DFT results

Crystal, Symmetry, System, Functional, E_f [eV atom⁻¹]
SrIn1.5Y0.5O4, Pnma, random alloy, DFT-r2SCAN, -2.6
In₂BP₃O₁₂, P6₃/m, -, DFT-r2SCAN, -2.3